Relaxed structures from a DFT study of a free-standing (010) film of 6 cation layers cut from monoclinic (P21/c) HfO2; with 2 H2O taken up on each face per 26 Å² cell

They can include metastable forms, forms that only their symmetry keeps from distorting, and reference structures, such as a clean host or a free molecule. Many lattices were held, and may come from another functional. Learned potentials proposed many of the starting structures, and made any amorphous part.

A film (8 H, 12 Hf and 28 O atoms), relaxed in r2SCAN+rVV10:
48
Lattice="5.0868 0 0 0.8486 5.1799 0 0 0 31.6" pbc="T T F"
H 0.937 0.612 7.003
O 0.476 0.77 7.833
H 3.954 2.085 7.896
H 3.866 0.274 8.043
O 3.244 2.584 8.329
H 1.29 4.135 8.298
O 3.052 0.043 8.533
O 0.901 3.42 8.829
Hf 1.713 1.52 9.352
Hf 4.224 3.681 9.905
O 5.018 1.74 10.419
O 2.237 0.09 10.885
O 2.691 2.673 10.979
O 5.397 4.332 11.444
Hf 3.865 1.082 11.994
Hf 2.073 4.112 12.454
O 0.51 0.862 13.046
O 3.226 2.502 13.47
O 3.644 5.095 13.565
O 0.946 3.45 14.018
Hf 1.658 1.521 14.603
Hf 4.275 3.675 15.033
O 4.99 1.748 15.631
O 2.286 0.103 16.067
O 2.71 2.692 16.16
O 5.414 4.338 16.595
Hf 3.854 1.083 17.193
Hf 2.08 4.11 17.625
O 0.521 0.857 18.217
O 3.224 2.502 18.662
O 3.651 5.09 18.751
O 0.939 3.447 19.182
Hf 1.657 1.52 19.778
Hf 4.279 3.669 20.224
O 4.99 1.748 20.798
O 2.275 0.083 21.242
O 2.692 2.682 21.349
O 5.439 4.339 21.785
Hf 3.825 1.055 22.312
Hf 2.099 4.084 22.885
O 0.473 0.838 23.445
O 3.305 2.493 23.718
H 0.75 1.666 23.91
O 3.727 5.026 23.914
O 0.947 3.347 24.368
H 5.226 3.885 24.425
H 2.569 0.488 24.561
H 3.67 2.612 24.597
